Calculated properties

Neutral H_i in In5AlN2As4 (P3m1, trigonal) (pure-element reservoirs, 36-atom supercell) was studied in PET-OMAD-S (machine-learned potential), where its E_f equals -0.7 eV.
Co_Rh in Hf3Rh2PdGaAl2 (Cm, monoclinic) (1/6 substitution) was studied in TM (remark: doubtful: it includes the strain energy of another functional's geometry), where its substitutional energy equals 0.9 eV.
NiAl5 (P-3m1) was studied in DFT (PBEsol), where its min. optical phonon freq. at Γ (imag. as negative) equals 81.74 cm-1.
Hf_Sc in Sc3Pd2In4 (P3, trigonal) (1/9 substitution) was studied in rMS-RPBEl, where its density of states within about 0.4 eV of the Fermi energy equals 0.407 states/eV per atom.